compound  symmetry  case  method  remark  result
cubic RuSn  Pm-3m, no. 221  -  PBEsol  doubtful: differences from other cells or methods may come from unequal k-meshes, smearings or other settings  coefficient of linear expansion at 300 K averaged over the three principal axes 9.921 10⁻⁶/K; heat-capacity-weighted average of the mode Grüneisen parameters at 300 K 2.407
cubic perovskite BaNbO<sub>3</sub>  Pm-3m, no. 221  at 15 GPa  LDA  -  Hill-averaged Poisson ratio 0.311; longitudinal sound speed in the polycrystalline material 7.562 km/s; polycrystalline transverse sound velocity 3.962 km/s; θ<sub>D</sub>^el 566.4 K